First-principles data

Compound	Space group	Functional	Remark	Result
Li$_2$HgSiS$_2$Se$_2$	#42	HSE	doubtful	directional harmonic mean hole mass ⟨1/m$_h$*⟩⁻¹ 0.965 m₀
ordered Al0.5In0.5GaO3	Cm	rVV10	-	average volume per atom 11.5 Å^3/atom